crystal, system, theory, remark, out-of-plane polar cation-anion offset in cation plane 2 [Å], out-of-plane polar cation-anion offset in cation plane 3 [Å], out-of-plane polar cation-anion offset in cation plane 4 [Å], out-of-plane polar cation-anion offset in cation plane 5 [Å], out-of-plane polar cation-anion offset in cation plane 6 [Å], out-of-plane polar cation-anion offset in cation plane 7 [Å]
shorted capacitor of polar (Pca21) Hf0.5Zr0.5O2 (001) on Ti-ended TiN(111) and under Al(111), "8 cation planes thick, ordered alloy, rock-salt TiN and fcc Al strained to fit the film, abrupt single-domain model, polarization counted from cubic fluorite, polarized toward the top interface, planes counted from the interface that the polarization points away from", r2SCAN+rVV10, not checked against measurements; the top electrode is strained by up to 6.9%; an electrode reconstructed, 0.30, 0.31, 0.32, 0.32, 0.33, 0.33
a shorted capacitor of polar (Pca21) Hf0.5Zr0.5O2 (001) between Ta-ended TaN(111) electrodes, "8 cation planes thick, ordered alloy, rock-salt TaN strained to fit the film, abrupt single-domain model, polarization counted from cubic fluorite, with 1/2 N added for each outermost cation at its top interface, polarized away from the top interface, planes counted from the interface that the polarization points away from", r2SCAN+rVV10, not checked against measurements; an electrode reconstructed, 0.30, 0.32, 0.32, 0.32, 0.33, 0.32
a shorted capacitor of polar (Pca21) Hf0.5Zr0.5O2 (001) between O-ended RuO2(100) electrodes, "8 cation planes thick, ordered alloy, rutile RuO2 strained to fit the film, abrupt single-domain model, polarization counted from cubic fluorite, with 1/2 H added for each outermost cation at its top interface, polarized away from the top interface, planes counted from the interface that the polarization points away from", r2SCAN+rVV10, not checked against measurements, 0.19, 0.23, 0.23, 0.23, 0.23, 0.22
a shorted capacitor of polar (Pca21) Hf0.5Zr0.5O2 (001) between Ti-ended TiN(111) electrodes, "8 cation planes thick, ordered alloy, rock-salt TiN strained to fit the film, abrupt single-domain model, polarization counted from cubic fluorite, with W in place of the metal of the electrode's first plane at its top interface, polarized toward the top interface, planes counted from the interface that the polarization points away from", r2SCAN+rVV10, not checked against measurements, 0.30, 0.31, 0.31, 0.31, 0.32, 0.32
short-circuited capacitor of orthorhombic Pca2_1 Hf0.5Zr0.5O2(001) with ZrN(001) electrodes, "8 cation planes (ordered alloy), rock-salt ZrN under strain to fit the film, abrupt single-domain interfaces, polarization taken relative to cubic fluorite, planes counted from the interface P is pointing away from", r2SCAN+rVV10, not checked against measurements, 0.35, 0.28, 0.29, 0.29, 0.28, 0.28